[GGA-PBEsol] TiSi₂ (Fddd), rhodium atoms randomly occupying titanium lattice sites, 11.9 defects per 100 lattice sites, i.e. 36% of the Ti sublattice: shortest Rh–Rh distance = 3.04 angstrom, shortest Rh–Ti distance = 2.96 angstrom, shortest Rh–Si distance = 2.37 angstrom, shortest Ti–Ti distance = 3.08 angstrom, shortest Ti–Si distance = 2.48 angstrom, shortest Si–Si distance = 2.41 angstrom
[GGA-PBEsol] Ir (Fm3̄m), rhodium atoms randomly occupying iridium lattice sites, 25.0 for every 100 atomic sites of the perfect crystal: shortest Rh–Rh distance = 2.68 angstrom, shortest Rh–Ir distance = 2.67 angstrom, shortest Ir–Ir distance = 2.68 angstrom